Calculated properties

When GeHfO₄ in #14 is calculated with PET-OMAD-S+D3(BJ) (machine-learned potential), the G_VRH is 112.0 GPa, the E_Hill is 288.6 GPa, the VRH Poisson's ratio is 0.288, the polycrystalline longitudinal sound velocity is 6.793 km/s, the polycrystalline shear wave velocity is 3.705 km/s and the Debye temperature Θ_D from the average sound velocity is 558.5 K.
When Al₂CS in #115 is calculated with GW (G0W0 from r2SCAN), the theoretical direct band gap is 2.466 eV.
We ran HSE on AgSnSr₂N in #123 and found that its lowest q = 0 optical phonon frequency ν_opt (minus sign if imaginary) is -34.32 1/cm.
When In₂Rh in #36 (uniaxial ε_[001] = +3%, ε_⊥ = 0) is calculated with HSE, the theoretical band-gap energy is 0.00 eV.
When ordered ScAl₀.₂₅Ga₀.₇₅ in #8 (10 GPa) is calculated with GGA-PBEsol, the density of states N(E) averaged over approximately E_F ± 0.2 eV is 1.042 states/eV per atom.
We ran GFN1-xTB (tight binding) on ordered Sn₀.₃₇₅Si₀.₁₂₅Ge₀.₅ in #38 ((100) in-plane biaxial strain of -0.5%) (remark: without LO-TO splitting) and found that its top zone-centre optical mode is 351 1/cm.
We ran HSE on Nb3VW2 in P3m1 and found that its enthalpy of formation is -0.01 eV per atom.
We ran r²SCAN on NaInSnO4 in I-4 (on the lattice of NaInGeO4) and found that its lowest q = 0 optical phonon frequency ν_opt (minus sign if imaginary) is 128.9 1/cm, its orientationally averaged electronic relative permittivity ε_r,∞ is 3.225, its direction-averaged n(0) is 1.796 and its refractive index difference n_e − n_o is 0.064.
When LuRb₃BrCl₅ in #1 is calculated with GGA-PBEsol, the orientationally averaged electronic relative permittivity ε_r,∞ is 2.598 and the direction-averaged n(0) is 1.612.
We ran B3LYP+SOC on AlRbPH in #186 ((0001) in-plane biaxial strain of +3%) and found that its cell volume per atom is 23.4 Å^3/atom.
When Al₂GaZr in #139 (20 GPa) is calculated with r²SCAN, the lowest q = 0 optical phonon frequency ν_opt (minus sign if imaginary) is 97.89 1/cm.
When AlGa₃Zn₂O₈ in #166 is calculated with MGGAC, the electron effective mass is 0.29 m_0.
When cuprite (dicopper oxide) ((110) in-plane biaxial strain of +1%) is calculated with GGA-PBEsol, the E_strained − E_unstrained is 0.247 meV per atom and the ⟨σ_∥⟩ (tension positive) is 0.327 GPa.
When GaB₂P₂Sb in #156 is calculated with BEEF-vdW, the elastic constant C13 is 36.24 GPa, the elastic constant C33 is 247.3 GPa, the elastic constant C44 is 71.72 GPa, the VRH Poisson's ratio is 0.187, the Vickers hardness H_V from an empirical formula is 11.77 GPa and the polycrystalline longitudinal sound velocity is 6.731 km/s.
When GaTlAg₂O₄ in #164 is calculated with HSE, the elastic constant C44 is 9.10 GPa and the VRH Poisson's ratio is 0.396.
We ran HISS on Sn₂SrBa₃S₈ in #5 and found that its cell volume per atom is 29.5 Å^3/atom.
When AlCsSi in #187 is calculated with optB88-vdW (remark: without LO-TO splitting), the top zone-centre optical mode is 420 1/cm.
When CLYC (cesium lithium yttrium chloride) is calculated with GGA-PBEsol (remark: without LO-TO splitting), the top zone-centre optical mode is 281 1/cm.
When CoGe₂I₆ in #12 is calculated with SCAN+rVV10 (remark: doubtful: the run may have ended in a false, metastable or unconverged electronic or spin state), the theoretical band-gap energy is 0.00 eV.
When Y2Ni2Ga in Immm (+0.75% biaxial strain in the (001) plane) is calculated with r2SCAN+rVV10, the cell volume per atom is 18.3 Å^3/atom.
When SrNiAuZn in R3m is calculated with HSE (remark: without LO-TO splitting), the top zone-centre optical mode is 201 1/cm.
We ran r2SCAN+D3(BJ) on Si₄C₃Ge in #215 ((001) in-plane biaxial strain of +1.5%) (remark: doubtful: the k-mesh, or the interpolation on it, may be too coarse) and found that its density of states N(E) averaged over approximately E_F ± 0.2 eV is 0.106 states/eV per atom.
We ran SevenNet-0 (machine-learned potential) on MnBaP in #129 and found that its B_0 is 27 GPa.
We ran PBE0 on PtCaAs₂O₈ in #12 and found that its theoretical direct band gap is 4.291 eV.
We ran r²SCAN on beta-digallium triselenide (+1.6% (001) biaxial strain, out-of-plane dimension fixed) and found that its E_strained − E_unstrained is 3.178 meV per atom and its ⟨σ_∥⟩ (tension positive) is 1.209 GPa.
We ran MACE-MPA-0 (machine-learned potential) on ordered Hg₀.₇₅Zn₀.₂₅Se in #160 ((112̄0) in-plane biaxial strain of +1%) (remark: without LO-TO splitting) and found that its top zone-centre optical mode is 192 1/cm.
We ran GGA-PBEsol on ordered RbBr₀.₅I₀.₅ in #166 (remark: without LO-TO splitting) and found that its top zone-centre optical mode is 88 1/cm.
We ran HISS+SOC on YLaCN₂O₂ in #156 (15 GPa) and found that its theoretical direct band gap is 5.831 eV.
We ran r2SCAN+D3(BJ)-ATM on moganite (silicon dioxide) and found that its theoretical band-gap energy is 6.68 eV. As measured, SiO2 (amorphous, fused silica) has a band gap of 8.9 eV.
When baddeleyite-type titania ((001) in-plane biaxial strain of -1.5%) is calculated with GGA-PBEsol, the lowest q = 0 optical phonon frequency ν_opt (minus sign if imaginary) is 133.3 1/cm.
We ran HSE on Ga₃Sb₃Te₄Se₂ in #2 and found that its cell volume per atom is 28.3 Å^3/atom.
We ran GGA-PBEsol on AgMnAlTe3 in Cm (remark: not the ground state; without LO-TO splitting) and found that its top zone-centre optical mode is 319 1/cm.